At the r2SCAN level, Mg3Ru5P4 (space group Pm) shows an elastic constant (C11) of 249 GPa, an elastic constant (C12) of 107 GPa, an elastic constant (C13) of 111 GPa, an elastic constant (C22) of 262 GPa, an elastic constant (C23) of 155 GPa and an elastic constant (C33) of 328 GPa.
According to r2SCAN, rock-salt SnP (space group Fm-3m) has an elastic constant (C11) of 174 GPa, an elastic constant (C12) of 36.4 GPa and an elastic constant (C44) of 39.7 GPa.